First-principles data

crystal & space group & case & theory & remark & result \\
\hline
potassium calcium magnesium fluoride K$_{2}$CaMgF$_{6}$ & Fm$\bar{3}$m & - & DFT-PBEsol & without LO-TO splitting & highest zone-center phonon frequency 497 cm-1 \\
magnesium cyanamide & R$\bar{3}$m & ε$_{biax}$ = -1% in the (0001) plane & DFT (LDA) & - & volume 10.5 Å³/atom \\
beryllium copper gallium selenide BeCuGaSe$_{3}$ & Cm & - & r2SCAN+SOC & - & theoretical smallest direct gap 1.038 eV \\
HgPb$_{3}$Se$_{2}$Te$_{2}$ & P3m1 & - & DFT-r2SCAN & - & volume 40.1 Å³/atom \\
Cu2Ga2Se3Te & C2 & - & PET-MAD-S 1.6+D3(BJ) (machine-learned potential) & without LO-TO splitting & highest zone-center phonon frequency 235 cm-1 \\
cesium actinium fluoride CsAcF$_{4}$ & P4/mmm & +3% [001] uniaxial strain & WC & - & theoretical band gap 6.02 eV \\
ScGa2AlN4 & Amm2 & +1.5% uniaxial strain along [100] & DFT-r2SCAN & - & theoretical band gap 2.73 eV \\
SnCa$_{2}$GeS$_{4}$ & P2/m & - & B3LYP & - & lowest optical phonon at the zone centre (negative if imaginary) -93.64 cm⁻¹ \\
Pt$_{3}$Zn intermetallic & Cmmm & - & r2SCAN-L & - & formation energy -0.33 eV/atom \\
CdIrZn$_{2}$ intermetallic & I$\bar{4}$m2 & - & DFT-PBEsol & - & density of states within about 0.2 eV of the Fermi level 0.338 states/eV per atom; mean Fermi velocity 6.529 10⁵ m/s; shear modulus (Hill average) 35.59 GPa; Young's modulus (Hill average) 99.12 GPa; elastic constant C11 178.6 GPa; elastic constant C12 171.5 GPa \\
Rh$_{2}$CuGa intermetallic & Fm$\bar{3}$m & - & DFT-PBEsol & - & density of states within about 0.2 eV of the Fermi level 1.032 states/eV per atom; mean Fermi velocity 3.380 10⁵ m/s \\
K2GaBiO4 & P2/m & - & vdW-DF3-opt2 & - & volume 14.9 Å³/atom \\